Within rev-vdW-DF2, the reaction MoH2Cp2* + O* → MoH2(cyclo[CCHCHCHCH])(Cp)* + OH* on Mo(321) (remark: this method missed its lab check; a much lower path may exist) is found to have an activation barrier with respect to the separately adsorbed reactants of 2.18 eV.
the reaction of adsorbed Zn(C$_{2}$H$_{5}$)$_{2}$F with adsorbed RuOF$_{3}$ to form adsorbed RuO(C$_{2}$H$_{5}$)F$_{3}$ and Zn(C$_{2}$H$_{5}$)F on Ru(0001) was studied in RPBE//rev-vdW-DF2 (remark: further bonds break past the saddle), where its activation barrier with respect to the separately adsorbed reactants equals 0.86 eV.